Formula & Space group & System & Theory & Ionization potential (IP) [eV] \\
\hline
Ag$_{2}$SnSe$_{3}$ (010) surface & Fdd2, orthorhombic & d$_{slab}$ = 12.8 Å & MS0 & 5.3 \\